With PET-OMAD-S (machine-learned potential), we obtain for SrAl5 (space group F-43m) a formation energy of -0.02 eV/atom. With optB86b-vdW, we obtain for H4MgCdO4 (space group P1) a formation energy of -1.48 eV/atom. With rMS-RPBEl, we obtain for RbLiCdSeS (space group C222₁) a formation energy of -1.03 eV/atom. Calculations on VW₂N₃ (space group R32) with PET-MAD-S 1.6 (machine-learned potential) yield a formation energy of -0.64 eV/atom. With vdW-DF-cx, we obtain for CaPtBr6 (space group R-3) (remark: doubtful: it includes the strain energy of another functional's geometry) a formation energy of -1.13 eV/atom. With HSE, we obtain for LaPdSn (space group P6₃/mmc) a formation energy of -1.02 eV/atom. Calculations on Pd₃Se₂ (space group R32) with BLYP (remark: doubtful: it includes the strain energy of another functional's geometry) yield a formation energy of -0.18 eV/atom. Calculations on RbMgSb (space group P4/nmm) with PET-MAD-S 1.6 (machine-learned potential) yield a formation energy of -0.75 eV/atom. Calculations on Lu2PdZnO6 (space group R-3) with HSE yield a formation energy of -2.16 eV/atom. Calculations on AuCuAl₂Te₄ (space group I-42m) with GGA-PBEsol yield a formation energy of -0.25 eV/atom. Calculations on AlInS₂ (space group R-3m) with MACE-MPA-0 (machine-learned potential) yield a formation energy of -0.74 eV/atom. With r²SCAN+D3(BJ), we obtain for VGaO₂ (space group R-3m) (remark: doubtful: the cells may be in different spin or electronic states, so their differences needn't come from the stated change) a formation energy of -1.89 eV/atom. Calculations on In2Al2N3As (space group Pm) with r²SCAN yield a formation energy of -0.34 eV/atom. Calculations on Li2NaNbSe4 (space group I-42m) with SevenNet-0 (machine-learned potential) yield a formation energy of -0.96 eV/atom. With GGA-PBEsol, we obtain for PdPt₃Ge₄ (space group Pm) a formation energy of -0.52 eV/atom. With TM, we obtain for ZrRu₄Ga₃ (space group P4/mmm) a formation energy of -0.53 eV/atom. With MACE-MPA-0 (machine-learned potential), we obtain for MnRuRhGe (space group F-43m) a formation energy of -0.37 eV/atom. Calculations on Ti6Co4CuAg (space group I4/mmm) with MACE-MPA-0 (machine-learned potential) yield a formation energy of -0.26 eV/atom. With GGA-PBEsol, we obtain for InGa₂Ge (space group P4/mmm) a formation energy of 0.10 eV/atom. Calculations on Ni₅GeGa (space group P4/mmm) with r²SCAN yield a formation energy of -0.14 eV/atom. With GGA-PBEsol, we obtain for Ca₄LaY₃Zn₄ (space group Cm) (remark: doubtful: it relaxed to a cell whose proportions differ from the given one's by over 8%) a formation energy of -0.15 eV/atom. With HSE, we obtain for Ti₃WPt₂ (space group P4/mmm) (remark: doubtful: it includes the strain energy of another functional's geometry) a formation energy of -0.70 eV/atom. With BEEF-vdW, we obtain for Ta₂AgCl₁₂ (space group P-1) a formation energy of -1.25 eV/atom. With optB88-vdW, we obtain for chromium tetraphosphide (space group Immm) (remark: doubtful: it includes the strain energy of another functional's geometry) a formation energy of 0.14 eV/atom.